Simulation summary

Q: What does DFT-PBEsol give for the (110) surface plane of Pd2AuSn4 (No. 12) (film thickness 3.7 Å)?
A: The γ_surf is 0.76 J m⁻².

Task: estimate the DFT (LDA) result for the (11-20) surface of KInSbH (R3m) (11.3 Å film) (remark: doubtful: it includes the strain energy of another functional's geometry).
Answer: γ_surf 0.43 J m⁻²

Task: estimate the r2SCAN+SOC result for the (001) surface plane of Pd6Cu2Ge (No. 12) (film thickness 15.4 Å).
Answer: γ_surf 1.85 J m⁻²

Q: What does vdW-DF3-opt1 give for the (11-20) surface plane of Ba2MgAu6Si (No. 166) (film thickness 10.1 Å) (remark: doubtful: it includes the strain energy of another functional's geometry)?
A: The γ_surf is 0.77 J m⁻².

Task: estimate the EAM (force field) result for the (110) surface plane of TiAu2Cu (No. 123) (film thickness 4.2 Å).
Answer: γ_surf 1.23 J m⁻²

Q: What does DFT-HSE06 give for the (100) surface plane of KPbF2Br (No. 63) (film thickness 5.9 Å)?
A: The γ_surf is 0.27 J m⁻².

Task: estimate the DFT-HSE06 result for the (101) surface plane of Zr4CoPd (No. 124) (film thickness 8.2 Å) (remark: doubtful: it includes the strain energy of another functional's geometry).
Answer: γ_surf 1.78 J m⁻²

Q: What does r2SCAN+rVV10 give for the (010) surface plane of Al3As2Sb (No. 31) (film thickness 12.4 Å) (remark: doubtful: it includes the strain energy of another functional's geometry)?
A: The γ_surf is 0.78 J m⁻².

Task: estimate the HISS+SOC result for the (110) surface of In3As2Sb (Cmc21) (8.6 Å film) (remark: doubtful: it includes the strain energy of another functional's geometry).
Answer: γ_surf 0.47 J m⁻²

Q: What does r2SCAN+rVV10 give for the (110) surface plane of Sc3CoIn2 (No. 123) (film thickness 6.7 Å)?
A: The γ_surf is 1.51 J m⁻².

Q: What does DFT-PBEsol give for the (100) surface plane of LaRuFeSi2 (No. 119) (film thickness 8.2 Å)?
A: The γ_surf is 2.09 J m⁻².

Q: What does DFT-PBEsol give for the (100) surface of Hf3Te (I-4) (11.1 Å film)?
A: The γ_surf is 1.74 J m⁻².